First-principles data

[N12-SX] trigonal barium silicide, ε_biax = -1.5% in the (11-20) plane: computed bandgap energy = 0.0 eV [measured: unstrained BaSi2 (Pnma): band gap = 1.3 eV]